compound, space group, system, functional, result
tetragonal Cs3 H5 Mn1, I4/mcm, "neutral Li at an interstitial site (Li_{i}), calculated in a cell of 36 atoms", HISS, calculated largest spacing between adjacent energy levels near the Fermi level 3.091 eV; calculated ε(lowest unoccupied) − ε(highest occupied) 0.445 eV; net μ_spin per cell 19 Bohr magnetons; largest atomic spin magnetic moment 3.818 Bohr magnetons
orthorhombic Ca2 S4 Si1, Fddd, "Na-for-Ca substitution (Na_{Ca}), 1 of 8 replaced", PBEsol, calculated largest spacing between adjacent energy levels near the Fermi level 2.534 eV; calculated ε(lowest unoccupied) − ε(highest occupied) 0.000 eV
orthorhombic ordered InP0.5As0.5, Pca21, "neutral P vacancy (V_{P}), calculated in a cell of 32 atoms", HSE06, calculated largest spacing between adjacent energy levels near the Fermi level 0.272 eV; calculated ε(lowest unoccupied) − ε(highest occupied) 0.000 eV
cubic H6 Ir1 Na1 Pb1, F-43m, "Mn-for-Ir substitution (Mn_{Ir}), 1 of 4 replaced", B3PW91, calculated largest spacing between adjacent energy levels near the Fermi level 1.498 eV; calculated ε(lowest unoccupied) − ε(highest occupied) 0.000 eV; net μ_spin per cell 2 Bohr magnetons; largest atomic spin magnetic moment 2.269 Bohr magnetons